We ran PBEsol ΔSCF on r2SCAN+rVV10 geometries on a surface Co atom (bonded to 9 Co, and to O of the adsorbate; 0.1 Å above the adsorbate-free surface's top heavy atom) beside intact adsorbed H2O on Co(0001) (clean surface) (surface coverage 1.19 nm⁻²) (remark: its calibration, in a metal, may not carry over; about the mean of a spin-split line) and found that its binding energy of the Co 2p3/2 photoemission line (zero at the Fermi level, calibrated using one measured line) is 778.20 eV.